compound  symmetry  functional  result
monoclinic Pb2Cu3B4O11  P2/c  r2SCAN+U  average partial charge on lead by Bader partitioning 1.42 e; average partial charge on copper by Bader partitioning 1.21 e; average partial charge on boron by Bader partitioning 2.42 e; average partial charge on oxygen by Bader partitioning -1.47 e
tetragonal Mn2FePd5  I4/mmm  DFT (r2SCAN)  mean imaginary dielectric constant ε₂ due to interband transitions at wavelengths of 800 to 2500 nm 43